Formula; Space group; Case; Method; Mean atomic volume [A^3/atom]
SrSbP; P4/nmm; (001) plane strained biaxially by +1.6%; LAK; 30.9